Formula	Symmetry	Case	Functional	Result
Be2H2PRb	Cmcm, orthorhombic	-	hybrid DFT (HSE06)	calculated direct gap Eg^dir 3.39 eV; calculated SOC-corrected band gap 3.28 eV
SrRhPdAs2	I-4m2	-	DFT (r2SCAN)	real relative permittivity (n² − k²) at 633 nm -3.0; ε″(633 nm) 11
AuZn8	I4/mmm, tetragonal	-	DFT (r2SCAN)	real relative permittivity (n² − k²) at 633 nm -35; ε″(633 nm) 12
CaAu8In2	C2/m	-	DFT (r2SCAN)	interband imaginary permittivity ε″ at 3 eV 5.5; interband imaginary permittivity ε″ at 5 eV 4.7
NbO12Y6	R-3, rhombohedral	-	DFT (r2SCAN)	first-order pressure coefficient of the electronic gap 2.9 meV/GPa; calculated band gap volume deformation potential -0.47 eV; calculated direct band gap deformation potential ∂Eg,dir/∂ln V -0.28 eV; relative change in magnetic moment per unit volumetric strain, (dM/M)/(dV/V) 0.15; bulk modulus (K) 162 GPa
Sr2ScRhO5	Cmc21	-	DFT (r2SCAN)	electron effective mass along a 0.92 mₑ; c-axis electron effective mass 1.8 mₑ; electron mass parallel to the b-axis 36 mₑ
CeGa6	P4/nbm, tetragonal	-	DFT (r2SCAN)	E_f -0.4 eV per atom
Cl6LaNp	P-6, hexagonal	-	r²SCAN+U	calculated direct gap Eg^dir 2.83 eV; calculated SOC-corrected band gap 2.46 eV
FHgI	P21/m, monoclinic	-	r²SCAN+rVV10	Hg 5d electron count per atom (filled states) 9.9; normalized first moment of the occupied Hg 5d projected density of states about the VBM -5.79 eV; I 5p electron count per atom (filled states) 5.4; normalized first moment of the occupied I 5p projected density of states about the VBM -1.59 eV; F 2p electron count per atom (filled states) 5.7; normalized first moment of the occupied F 2p projected density of states about the VBM -3.85 eV
AlCuNiRh	F-43m, cubic	-	DFT (r2SCAN)	interband imaginary permittivity ε″ at 0.5 eV 22; interband imaginary permittivity ε″ at 0.75 eV 29; interband imaginary permittivity ε″ at 1 eV 33; interband imaginary permittivity ε″ at 1.25 eV 31; interband imaginary permittivity ε″ at 1.5 eV 30; interband imaginary permittivity ε″ at 2 eV 19
MgHf2Nb	P4/mmm	-	DFT (r2SCAN)	mean imaginary dielectric constant ε₂ due to interband transitions at wavelengths of 800 to 2500 nm 29
Rb2NpI2Br4	I4/mmm	-	r²SCAN+U	normalized first moment of the occupied I 5p projected density of states about the VBM -0.90 eV; Br 4p electron count per atom (filled states) 5.4; normalized first moment of the occupied Br 4p projected density of states about the VBM -1.51 eV
CaNPRu2	Cmcm, orthorhombic	99Ru Mössbauer parameters	DFT (r2SCAN)	isomer shift at Ru nuclei with respect to a metallic Ru absorber -0.32 mm/s; Ru Mössbauer quadrupole coupling constant e²qQ 0.48 mm/s; electric field gradient Vzz at Ru 6.26 ×10²¹ V/m²; quadrupole asymmetry parameter for ruthenium 0.94
S4TiTl4	P21/c, monoclinic	-	r²SCAN+rVV10	Tl 6s electron count per atom (filled states) 1.8; normalized first moment of the occupied Tl 6s projected density of states about the VBM -3.80 eV; Tl 6p electron count per atom (filled states) 1.0; Ti 3d electron count per atom (filled states) 2.7; normalized first moment of the occupied Ti 3d projected density of states about the VBM -1.79 eV; S 3p electron count per atom (filled states) 4.6
Cu6F11O	P1, triclinic	-	DFT (r2SCAN)	E_hull 41 meV atom⁻¹; cohesive energy 3.68 eV per atom; ρ_calc 5.01 g/cm^3
Mg2Sb	I4/mmm	-	DFT (r2SCAN)	mean atoms-in-molecules (AIM) charge on Mg 1.32 e; mean atoms-in-molecules (AIM) charge on Sb -2.64 e